First-principles data

formula, symmetry, method, remark, mixing energy relative to SnGeSi and PbGeSi in the Cm structure [meV/atom]
PbSnGe2Si2, Cm, rSCAN, doubtful: it includes the strain energy of another functional's geometry, 6.343